{"formula": "MgCu₃Au₄ intermetallic", "sg": "Pmma", "xc": "r²SCAN", "interband ε2 (0.5 eV)": 128, "interband ε2 (0.75 eV)": 56, "interband ε2 (1 eV)": 31, "interband ε2 (1.25 eV)": 15, "interband ε2 (1.5 eV)": 8.1, "interband ε2 (2 eV)": 7.5}
{"formula": "Sc₄Co₃Pt intermetallic", "sg": "R3̄m", "xc": "r²SCAN", "interband ε2 (3 eV)": 16, "interband ε2 (5 eV)": 9.8}
{"formula": "Sr₄Pt₃Ga intermetallic", "sg": "Pmm2", "xc": "r²SCAN", "interband ε2 (0.5 eV)": 36, "interband ε2 (0.75 eV)": 28, "interband ε2 (1 eV)": 19, "interband ε2 (1.25 eV)": 13, "interband ε2 (1.5 eV)": 12, "interband ε2 (2 eV)": 13}
{"formula": "strontium palladium germanide (SrPdGe₂)", "sg": "R3̄m", "xc": "r²SCAN", "interband ε2 (0.5 eV)": 18, "interband ε2 (0.75 eV)": 13, "interband ε2 (1 eV)": 17, "interband ε2 (1.25 eV)": 20, "interband ε2 (1.5 eV)": 17, "interband ε2 (2 eV)": 14}
{"formula": "NbPd₇ intermetallic", "sg": "I4/mmm", "xc": "r²SCAN", "interband ε2 (3 eV)": 18, "interband ε2 (5 eV)": 6.1}
{"formula": "Fe₄Pd₄Pt intermetallic", "sg": "I4/mmm", "xc": "r²SCAN", "interband ε2 (0.5 eV)": 62, "interband ε2 (0.75 eV)": 36, "interband ε2 (1 eV)": 27, "interband ε2 (1.25 eV)": 30, "interband ε2 (1.5 eV)": 30, "interband ε2 (2 eV)": 27}
{"formula": "HfPdCuZn", "sg": "F-43m", "xc": "r²SCAN", "interband ε2 (3 eV)": 10, "interband ε2 (5 eV)": 11}
{"formula": "RhPtIn intermetallic", "sg": "P6₃/mmc", "xc": "r²SCAN", "interband ε2 (3 eV)": 9.9, "interband ε2 (5 eV)": 6.2}
{"formula": "Zr₂Pd₉Ga intermetallic", "sg": "P4/mmm", "xc": "r²SCAN", "interband ε2 (0.5 eV)": 28, "interband ε2 (0.75 eV)": 18, "interband ε2 (1 eV)": 19, "interband ε2 (1.25 eV)": 17, "interband ε2 (1.5 eV)": 28, "interband ε2 (2 eV)": 41}
{"formula": "HfZrTa4", "sg": "F-43m", "xc": "r²SCAN", "interband ε2 (3 eV)": 24, "interband ε2 (5 eV)": 11}
{"formula": "ZrAgSn2", "sg": "P4/nmm", "xc": "r²SCAN", "interband ε2 (3 eV)": 17, "interband ε2 (5 eV)": 10}
{"formula": "MgZr intermetallic", "sg": "P4/nmm", "xc": "r²SCAN", "interband ε2 (0.5 eV)": 29, "interband ε2 (0.75 eV)": 41, "interband ε2 (1 eV)": 41, "interband ε2 (1.25 eV)": 41, "interband ε2 (1.5 eV)": 36, "interband ε2 (2 eV)": 28}
{"formula": "TaVW2", "sg": "F-43m", "xc": "r²SCAN", "interband ε2 (0.5 eV)": 42, "interband ε2 (0.75 eV)": 18, "interband ε2 (1 eV)": 19, "interband ε2 (1.25 eV)": 22, "interband ε2 (1.5 eV)": 25, "interband ε2 (2 eV)": 21}
{"formula": "ScPtAs", "sg": "P-62m", "xc": "r²SCAN", "interband ε2 (3 eV)": 15, "interband ε2 (5 eV)": 8.9}
{"formula": "Ca₈Rh₃Pt₂ intermetallic", "sg": "Cmmm", "xc": "r²SCAN", "interband ε2 (3 eV)": 6.8, "interband ε2 (5 eV)": 4.9}
{"formula": "CeMgNi4", "sg": "F-43m", "xc": "r²SCAN", "interband ε2 (3 eV)": 13, "interband ε2 (5 eV)": 9.0}
{"formula": "samarium copper silicide (SmCuSi)", "sg": "P6₃/mmc", "xc": "r²SCAN", "interband ε2 (0.5 eV)": 11, "interband ε2 (0.75 eV)": 25, "interband ε2 (1 eV)": 57, "interband ε2 (1.25 eV)": 34, "interband ε2 (1.5 eV)": 22, "interband ε2 (2 eV)": 9.2}
{"formula": "La₃SbTe₂", "sg": "Immm", "xc": "r2SCAN+rVV10", "interband ε2 (0.5 eV)": 3.5, "interband ε2 (0.75 eV)": 0.99, "interband ε2 (1 eV)": 0.65, "interband ε2 (1.25 eV)": 0.98, "interband ε2 (1.5 eV)": 1.7, "interband ε2 (2 eV)": 4.4}
{"formula": "PdCuZn₂ intermetallic", "sg": "Pmmn", "xc": "r²SCAN", "interband ε2 (0.5 eV)": 22, "interband ε2 (0.75 eV)": 18, "interband ε2 (1 eV)": 27, "interband ε2 (1.25 eV)": 11, "interband ε2 (1.5 eV)": 7.1, "interband ε2 (2 eV)": 6.0}
{"formula": "Y₂PdPt intermetallic", "sg": "Pmn2₁", "xc": "r²SCAN", "interband ε2 (3 eV)": 11, "interband ε2 (5 eV)": 7.4}
{"formula": "YRhAl5", "sg": "P4/mmm", "xc": "r²SCAN", "interband ε2 (3 eV)": 16, "interband ε2 (5 eV)": 11}
{"formula": "lanthanum rhodium silicide (LaRh₃Si₂)", "sg": "Imma", "xc": "r²SCAN", "interband ε2 (3 eV)": 12, "interband ε2 (5 eV)": 8.9}
{"formula": "BaAu3Al4", "sg": "P4/mmm", "xc": "r²SCAN", "interband ε2 (0.5 eV)": 52, "interband ε2 (0.75 eV)": 43, "interband ε2 (1 eV)": 34, "interband ε2 (1.25 eV)": 23, "interband ε2 (1.5 eV)": 17, "interband ε2 (2 eV)": 9.4}
{"formula": "La₂Ag₂Au₃ intermetallic", "sg": "Cmcm", "xc": "r²SCAN", "interband ε2 (3 eV)": 8.3, "interband ε2 (5 eV)": 6.9}
{"formula": "BaMgAlSn2", "sg": "I-4m2", "xc": "r²SCAN", "interband ε2 (0.5 eV)": 29, "interband ε2 (0.75 eV)": 18, "interband ε2 (1 eV)": 16, "interband ε2 (1.25 eV)": 14, "interband ε2 (1.5 eV)": 17, "interband ε2 (2 eV)": 23}
{"formula": "ScAuZn11", "sg": "C2/m", "xc": "r²SCAN", "interband ε2 (0.5 eV)": 90, "interband ε2 (0.75 eV)": 56, "interband ε2 (1 eV)": 42, "interband ε2 (1.25 eV)": 30, "interband ε2 (1.5 eV)": 28, "interband ε2 (2 eV)": 23}
{"formula": "Sc2MgRh4Ga", "sg": "R-3m", "xc": "r²SCAN", "interband ε2 (0.5 eV)": 63, "interband ε2 (0.75 eV)": 37, "interband ε2 (1 eV)": 38, "interband ε2 (1.25 eV)": 40, "interband ε2 (1.5 eV)": 22, "interband ε2 (2 eV)": 14}
{"formula": "Ti₂TaW₆ intermetallic", "sg": "C2/m", "xc": "r²SCAN", "interband ε2 (3 eV)": 19, "interband ε2 (5 eV)": 21}
{"formula": "DyRhBi intermetallic", "sg": "P6̄2m", "xc": "r²SCAN", "interband ε2 (3 eV)": 18, "interband ε2 (5 eV)": 11}
{"formula": "Ta₇Mo intermetallic", "sg": "Pmmm", "xc": "r²SCAN", "interband ε2 (3 eV)": 17, "interband ε2 (5 eV)": 15}
{"formula": "Y4Mg3Ir2", "sg": "P2/m", "xc": "r²SCAN", "interband ε2 (0.5 eV)": 75, "interband ε2 (0.75 eV)": 52, "interband ε2 (1 eV)": 30, "interband ε2 (1.25 eV)": 23, "interband ε2 (1.5 eV)": 20, "interband ε2 (2 eV)": 17}
{"formula": "Hf₂Cu₂Sn intermetallic", "sg": "Cmmm", "xc": "r²SCAN", "interband ε2 (0.5 eV)": 45, "interband ε2 (0.75 eV)": 30, "interband ε2 (1 eV)": 31, "interband ε2 (1.25 eV)": 25, "interband ε2 (1.5 eV)": 18, "interband ε2 (2 eV)": 23}